First-principles data

crystal & method & remark & energy required to break the bond at T = 0 K [eV] \\
\hline
gas-phase dissociation W(CO)5(SMe2) → W(CO)5 + Me2S & B2GP-PLYP-D3(BJ)//ωB97X-D3(BJ) & not checked against measurements & 1.83 \\
the gas-phase dissociation Hf(NMe2)(OH)3 → Hf(NMe2)(OH)2 + OH & CCSD(T)//ωB97X-D3(BJ) & not checked against measurements & 5.63 \\